First-principles data

Task: estimate the PET-MAD-S 1.6 (machine-learned potential) result for Ru3OsTa4 in C2.
Answer: polycrystalline transverse sound velocity 2.439 km s⁻¹ and θ_D from the mean sound velocity 322.7 K

Task: estimate the DFT-r2SCAN result for a neutral V_{Ni} center (next to 3 P) in Ni2La2AsP in P-6m2 (24-atom supercell, referenced to the pure elements).
Answer: formation energy 0.70 eV

Task: estimate the DFT-r2SCAN result for a neutral V_{W} center (site 1 of 2) in W3TaS8 in Imm2 (24-atom supercell, referenced to the pure elements) (remark: doubtful: it includes the strain energy of another functional's geometry).
Answer: formation energy 6.10 eV

Task: estimate the DFT (LDA) result for Sc2STe2 in Cm.
Answer: formation energy per atom -1.39 eV atom⁻¹

Q: What does DFT-r2SCAN give for the (100) surface of Ti5Au2Al in I4/mmm (10.0 Å film)?
A: The DOS within ~0.2 eV of E_F is 1.105 states/eV per atom.

Q: What does SevenNet-l3i5 (machine-learned potential) give for IrRu2O6 in P-3m1?
A: The formation energy per atom is -0.72 eV atom⁻¹.

Task: estimate the r2SCAN+D3(BJ) result for a sheet of Pt4ZrS5Se5 in Cm (layer count 1).
Answer: cleaving energy 0.39 J/m2

Q: What does DFT-r2SCAN give for Hf3Zr3FeBi2 in P-62m?
A: The cell length a is 7.863 angstrom and the unit cell dimension c is 3.650 angstrom.

Task: estimate the SevenNet-l3i5 (machine-learned potential) result for TiLa2N2Te2 in I4/mmm.
Answer: average volume per atom 23.0 A^3/atom

Q: What does PET-OMat-S+D3(BJ) (machine-learned potential) give for ZrSHCl in R3m (remark: without LO-TO splitting)?
A: The highest optical phonon frequency at Γ is 1355 cm-1.

Q: What does DFT-PBEsol give for Ta2Ti4SnPb in C2?
A: The formation energy per atom is -0.14 eV atom⁻¹.

Task: estimate the DFT-r2SCAN result for a Hf_{Ta} center (next to 12 Co, 1 Ta and 3 W) in Co8WTa3 in P3m1 (1 of 9 replaced).
Answer: DOS within ~0.4 eV of E_F 1.363 states/eV per atom